{"compound": "bare, unpassivated (101̄0) GaN", "system": "surface Ga atom (bonded to 3 N, and to Cl of the adsorbate; 0.2 Å below the adsorbate-free surface's top heavy atom; one of 2 alike) beside reacted SiHCl3 (split into Cl2HSi (on Ga and N) and Cl (on Ga)), coverage 1.01 per nm²", "method": "r2SCAN+rVV10", "remark": "other products may be lower", "smallest bonded Ga–N distance [Å]": 1.81, "longest Ga–N bond [Å]": 1.92, "interatomic distance of the Ga-Cl bond (substrate to adsorbate) [Å]": 2.42}